First-principles data

crystal, space group, case, functional, remark, p-projected spin magnetization within the atom's PAW sphere [electrons]
sapphire (Al2O3), -, "C_{O}–La_{Al} complex, charge +1, spin 1/2, about C1 symmetry, nucleus: O with 1 C at 1.45 Å and 2 Al at 1.86 to 1.98 Å, 1.45 Å from the atom with the most spin", HSE06, this charge is never the stable one, 0.044
monoclinic ZrO2, -, "Si_{Zr}–O_{i} complex, charge +1, spin 1/2, about C1 symmetry, nucleus: O with 4 Zr at 2.13 to 2.27 Å, 3.62 Å from the atom with the most spin", HSE06, -, 0.014
tetragonal HfSiO4, "I4_1/amd, tetragonal", "Fe_{Hf}, charge 0, spin 3, about C1 symmetry, nucleus: O with 1 Si at 1.67 Å and 1 Hf at 2.14 Å, 2.8 Å from the atom with the most spin", HSE06, the ground state is unsure, 0.594
rutile GeO2, -, "Ir_{Ge}, charge 0, spin 1/2, about D2h symmetry, nucleus: O with 2 Ge at 1.88 Å and 1 Ir at 1.94 Å, 1.94 Å from the atom with the most spin, mean of 2 alike", HSE06, -, 0.066
rutile TiO2, P42/mnm, "Mn on Ti's site, charge +1, spin 2, about C1 symmetry, nucleus: O with 1 Mn at 1.96 Å and 2 Ti at 2.19 Å, 1.96 Å from the atom with the most spin", HSE06, "a lower, rearranged state exists", 0.679
monoclinic HfO2, "P2_1/c, monoclinic", "C_{O}–La_{Hf} complex, charge -2, spin 1/2, on the O site with 4 Hf at a mean 2.20 Å, about C1 symmetry, nucleus: O with 3 Hf at 2.04 to 2.17 Å, 2.85 Å from the atom with the most spin", HSE06, -, 0.022
wurtzite GaN, P63mc, "B on Ga's site next to Zn on Ga's site, charge 0, spin 1/2, about C1 symmetry, nucleus: N with 3 Ga at 1.93 to 1.94 Å, with the most spin", HSE06, -, 0.530
wurtzite AlN, -, "Ge_{Al}–N_{i} complex, charge +1, spin 1/2, about Cs symmetry, nucleus: N with 4 Al at 1.85 to 1.91 Å, 3.64 Å from the atom with the most spin, mean of 2 alike", HSE06, -, 0.018
sinoite (Si2N2O), -, "F_{O}–P_{Si} complex, charge -1, spin 1/2, about C1 symmetry, nucleus: N with 2 Si at 1.66 to 1.67 Å and 1 P at 2.13 Å, 2.13 Å from the atom with the most spin", HSE06, this charge is never the stable one, 0.074
wurtzite ZnO, "P6_3mc, hexagonal", "Ag_{Zn}–Si_{Zn} complex, charge +2, spin 1/2, about C1 symmetry, nucleus: O with 3 Zn at 1.93 to 2.02 Å and 1 Ag at 2.09 Å, 2.09 Å from the atom with the most spin", HSE06, -, 0.102
rock-salt MgO, -, "B_{Mg}–H_{i} complex, charge +1, spin 1/2, about Cs symmetry, nucleus: O with 1 B at 1.47 Å and 4 Mg at 2.12 to 2.24 Å, 1.47 Å from the atom with the most spin", HSE06, this charge is never the stable one, 0.019
β-Ga2O3, -, "Al_{Ga}–Be_{Ga} complex, charge 0, spin 1/2, on the Ga site with 4 O at a mean 1.84 Å and the Ga site with 6 O at a mean 2.00 Å, about C1 symmetry, nucleus: Be with 3 O at 1.60 to 1.65 Å, part of the defect, 2.01 Å from the atom with the most spin", HSE06, -, -0.004
low quartz (SiO2), -, "Tc_{Si}, charge -1, spin 2, about C2 symmetry, nucleus: O with 1 Si at 1.58 Å and 1 Tc at 1.96 Å, 1.96 Å from the atom with the most spin, mean of 2 alike", HSE06, -, 0.078